Computed values

DFT-PBEsol run on Cs₂Se₃ [Cmc2₁], lattice parameters set to Cs₂Te₃ values finished: hole mass (harmonic mean over directions) = 3.380 m_e, shear modulus (Hill average) = 3.71 GPa, Young's modulus (Hill average) = 8.20 GPa, Poisson's ratio (Hill average) = 0.106, longitudinal speed of sound in a polycrystal = 1.465 km/s
DFT (LDA) run on Mg2CdZn2O5 [R3m] (remark: doubtful: it includes the strain energy of another functional's geometry) finished: formation energy = -2.08 eV per atom
PW91 run on PbO (lead(II) oxide), ultrathin sheet, in-plane ε_xx = ε_yy = +1.5% finished: electron affinity = 2.14 eV
HSE06@PBE run on SnSiO4 [P21], +1% biaxial strain in the (001) plane finished: theoretical smallest direct gap = 4.992 eV
TPSS run on HfTeF2 [P4/mmm] finished: elastic constant C33 = 255.5 GPa, elastic constant C44 = 22.03 GPa, Poisson's ratio (Hill average) = 0.295, longitudinal speed of sound in a polycrystal = 4.760 km/s, transverse speed of sound in a polycrystal = 2.568 km/s, elastic Debye temperature = 297.3 K
DFT-PBEsol run on Si₆C₅Ge [Cm], [001] axis strained uniaxially by -1.6% finished: volume = 11.6 Å³ per atom
DFT-PBE run on MoHf₃N₄ [Cmmm] finished: formation energy = -1.53 eV per atom
DFT-PBE run on InSb (indium antimonide) [P6₃/mmc] finished: density = 6.691 g/cm³, mean distance to the nearest neighbour = 3.087 Å, lattice constant a = 4.274 Å, lattice constant c = 7.421 Å, shortest distance from In to another atom = 3.087 Å [measured: InSb (cubic -43m, F-43m): density 5770 kg/m³]